Simulation summary

[r2SCAN+rVV10] Tl2PdCl4 in P4/mmm: net magnetic moment = 0.00 μB/atom
[r2SCAN+rVV10] orthorhombic BiTeCl in Pmmn: net magnetic moment = 0.00 μB/atom
[DFT (r2SCAN)] cubic CaN2 in Pa-3: net magnetic moment = 0.00 μB/atom
[DFT (r2SCAN)] tetragonal SrPtN in I4/mmm: net magnetic moment = 0.00 μB/atom
[r2SCAN+rVV10] trigonal Ge2As2Te5 in P-3m1: net magnetic moment = 0.00 μB/atom
[DFT (r2SCAN)] orthorhombic Ba2PdH6 in Fmmm: net magnetic moment = 0.00 μB/atom
[DFT (r2SCAN)] tetragonal CaMgTi2O6 in P42/nmc: net magnetic moment = 0.00 μB/atom
[r2SCAN+D4] CuNbOCl4 in C2: net magnetic moment = 0.00 μB/atom
[DFT (r2SCAN)] cubic perovskite SrNbO3 in Pm-3m: net magnetic moment = 0.00 μB/atom
[r2SCAN+rVV10] monoclinic AgZn4Te4Br in Cm: net magnetic moment = 0.00 μB/atom
[DFT (r2SCAN)] tetragonal Cu3VO4 in I-42m: net magnetic moment = 0.00 μB/atom
[DFT (r2SCAN)] trigonal Li3ScAs2 in P-3m1: net magnetic moment = 0.00 μB/atom